{"compound": "HfO2(-111) (monoclinic, hydroxylated, 2.3 terminal OH nm⁻² + 2.3 bridging OH nm⁻²)", "system": "C atom (bonded to 3 H and Hf, and to Hf of the surface) of intact adsorbed HfCp2Me2, surface concentration Γ = 0.76 nm⁻²", "method": "HSE06 ΔSCF on r2SCAN+rVV10 geometries", "remark": "not checked against measurements", "core-level C 1s binding-energy shift (relative to C bonded to 3 H and Hf in gaseous HfCp2Me2) [eV]": 0.18}
{"compound": "fluorinated wurtzite ZnO(10-10) slab, 11.9 F per nm²", "system": "C atom (bonded to O and 2 C; one of 2 alike) of intact adsorbed hexafluoroacetylacetone (enol), surface concentration Γ = 0.75 nm⁻²", "method": "PBEsol ΔSCF on r2SCAN+rVV10 geometries", "remark": "not checked against measurements; the surface is metastable, as it has a lower form; at best metastable, as a reacted form is lower; a bond of the surface opens; less sure, as electrons probably drifted into a level that the hole pulls down", "core-level C 1s binding-energy shift (relative to C bonded to O and 2 C in gaseous Hhfac, a mean over 2 such atoms) [eV]": -0.22}
{"compound": "amorphous SiO2 bearing 2.1 trimethylsiloxy (OSiMe3) groups and 2.1 OH per nm²", "system": "C atom (in C4H8O; bonded to 3 H and C) of reacted butanal (turned into C5H11O (with CH3 from the slab, on Si)), surface concentration Γ = 0.69 nm⁻²", "method": "r2SCAN ΔSCF on r2SCAN+rVV10 geometries", "remark": "not checked against measurements; one small patch, and a learned potential made the glass; the surface is metastable, as it has a lower form; other products may be lower", "core-level C 1s binding-energy shift (relative to C bonded to 3 H and C in gaseous butanal) [eV]": -1.29, "initial-state part of the C 1s shift (relative to C bonded to 3 H and C in gaseous butanal) [eV]": -0.49, "final-state (screening) part of the C 1s shift (relative to C bonded to 3 H and C in gaseous butanal) [eV]": -0.80}
{"compound": "clean α-Al2O3(0001) surface", "system": "C atom (bonded to 3 H and N; one of 8 alike) of intact adsorbed Zr(NMe2)4, surface concentration Γ = 0.73 nm⁻²", "method": "r2SCAN ΔSCF on r2SCAN+rVV10 geometries", "remark": "not checked against measurements", "core-level C 1s binding-energy shift (relative to C bonded to 3 H and N in gaseous Zr(NMe2)4, a mean over 8 such atoms) [eV]": -0.26, "initial-state part of the C 1s shift (relative to C bonded to 3 H and N in gaseous Zr(NMe2)4, a mean over 8 such atoms) [eV]": 0.65, "final-state (screening) part of the C 1s shift (relative to C bonded to 3 H and N in gaseous Zr(NMe2)4, a mean over 8 such atoms) [eV]": -0.91}
{"compound": "Br-terminated Si(100)-(2×1) (one Br per dimer atom)", "system": "C atom (in CH3; bonded to 3 H, and to Si of the surface) of reacted AlMe2Cl (split into CH3AlBrCl (with Br from the slab, with no bond to the surface) and CH3 (on Si)), surface concentration Γ = 0.85 nm⁻²", "method": "HSE06 ΔSCF on r2SCAN+rVV10 geometries", "remark": "not checked against measurements; other products may be lower", "core-level C 1s binding-energy shift (relative to C bonded to 3 H and Al in gaseous AlMe2Cl) [eV]": -1.28}
{"compound": "Si3N4(0001) (β phase, OH: 6.0 nm⁻², NH: 6.0 nm⁻²)", "system": "C atom (in C11H24N3Zr; bonded to H, 2 C and Zr; one of 5 alike) of reacted ZrCp(NMe2)3 (turned into C11H24N3Zr (with H from the slab, on O)), surface concentration Γ = 0.67 nm⁻²", "method": "HSE06 ΔSCF on r2SCAN+rVV10 geometries", "remark": "not checked against measurements; the surface is metastable, as it has a lower form; other products may be lower", "core-level C 1s binding-energy shift (relative to C bonded to H, 2 C and Zr in gaseous ZrCp(NMe2)3) [eV]": -0.04}
{"compound": "hydroxylated monoclinic ZrO2(-111), with 4.5 bridging OH per nm²", "system": "C atom (in C11H19O2; bonded to O and 2 C; one of 2 alike) of reacted 2,2,6,6-tetramethyl-3,5-heptanedione (enol) (split into C11H19O2 (on Zr) and H (on O)), coverage 0.56 per nm²", "method": "PBEsol ΔSCF on r2SCAN+rVV10 geometries", "remark": "not checked against measurements; other products may be lower; less sure, as electrons probably drifted into a level that the hole pulls down", "core-level C 1s binding-energy shift (relative to C bonded to O and 2 C in gaseous Hthd, a mean over 2 such atoms) [eV]": -0.81}
{"compound": "clean Ru(0001)", "system": "C atom (bonded to H, 2 C and Co; C-C 1.42 to 1.43 Å, C-Co 2.09 Å; one of 5 alike) of intact adsorbed CoCp2, surface concentration Γ = 0.99 nm⁻²", "method": "RPBE ΔSCF on r2SCAN+rVV10 geometries", "remark": "not checked against measurements; may be in another magnetic state; a charge-transfer final state, so the main line may lie higher", "core-level C 1s binding-energy shift (relative to C bonded to 4 H in gaseous CH4, after adding the adsorbate-free surface's work function) [eV]": -1.44}